Simulation summary

rev-vdW-DF2 gives SnZn3Se4 (No. 123) a cell volume per atom of 21.7 A^3/atom. PET-MAD-S 1.6 (machine-learned potential) gives SnCSi (No. 156) a cell volume per atom of 17.3 A^3/atom.